When migration of the H interstitial in CuAu-I ordered InGaAs2 [P-4m2, #115] (an ordered alloy, path: the lowest for long-range travel along one line, charge +1) is calculated with DFT-PBEsol (remark: not checked against measurements), the migration barrier is 0.47 eV. We ran DFT-PBEsol on diffusion of the Al self-interstitial along the Σ5 (210)[001] symmetric tilt grain boundary in CsCl-type NiAl (remark: not checked against measurements) and found that its migration barrier (along [001]) is 0.96 eV. We ran DFT-r2SCAN on migration of the B interstitial in zircon-type HfSiO4 (path: the lowest for long-range travel along one line, charge +3) (remark: not checked against measurements) and found that its migration barrier is 0.54 eV, its migration volume (positive if pressure raises the barrier) is 1.7 Å³, its slope of the migration barrier with tensile biaxial strain in the (001) plane is -58 meV/%, its slope of the migration barrier with tensile strain under uniaxial stress along [100] (minimum over orientations) is -37 meV/% and its slope of the migration barrier with tensile strain under uniaxial stress along [100] (maximum over orientations) is -17 meV/%. When a Mo interstitial (Mo(i)) in Al5Mo [R-3c, #167] is calculated with RPBE (remark: the same calculation in r2SCAN missed its lab check on diffusion in compounds; its lowest form is Mo on Al's site plus Al interstitial; a lower path may exist), the migration barrier (in the basal plane) is 0.71 eV, the activation energy of diffusion, formation plus migration (in the basal plane, stoichiometric crystal at 300 °C) is 6.69 eV, the migration barrier counted from the lowest metastable state on its path (in the basal plane) is 0.50 eV, the saddle-point energy relative to the unreconstructed defect (in the basal plane) is 0.11 eV, the migration barrier (along c) is 0.89 eV and the activation energy of diffusion, formation plus migration (along c, stoichiometric crystal at 300 °C) is 6.87 eV.